Calculated properties

pristine (111) facet of Al, ordered monolayer of the alcohol C8H18O (R-OH → RO* + ½ H2, R = octyl), molecules packed at 4.84 per nm², 1 to a cell; rev-vdW-DF2; number of gauche bonds in the tails 0 per cell; mean number of bonds to the surface 3 per molecule; mean bond length from the molecule's O to the surface's Al 2.06 Å
amorphous phase of In-Ga-Zn-O with 2:3:1 cation stoichiometry, O atom (bonded to 1 In and 2 Ga at 1.87 to 2.26 Å), defect-free quenched configuration #3; DFT (r2SCAN) (remark: such values missed their lab check; a learned potential made the glass; the sign means little, as η is near 1); quadrupole coupling C_Q of ¹⁷O -3.13 MHz; field-gradient asymmetry η 0.94
SiO2 on a Si(001) substrate (model #3), Si dangling bond (backed by three Si, a centre of the Pb family) near the interface, 0.9 Å into the Si from interface 1, total charge 0, reaction: Si-H + H2O → Si-OH + H2; HISS (remark: one path at one site in one model; the reactants have a lower arrangement; not checked against measurements); forward barrier 1.47 eV; reaction energy (final less initial state) -0.47 eV
amorphous InGaO_x (In/Ga = 1/1), O atom (of a hydroxyl; neighbours In at 2.18 Å (which has 5 O), In at 2.18 Å (6 O), In at 2.39 Å (6 O); H at 0.976 Å; 0.98 Å from the defect) at interstitial H (charge +1; as a hydroxyl; nearest metals In at 2.5 Å, In at 2.6 Å, In at 2.7 Å, Ga at 2.8 Å and Ga at 2.8 Å); r2SCAN with a full core hole (remark: such values missed their lab check; a learned potential made the glass; includes a lasting rearrangement of the glass); shift of the onset of the O K-edge absorption (relative to the same atom without the defect) 2.34 eV; shift of the centroid of the O K-edge absorption (relative to the same atom without the defect) 1.02 eV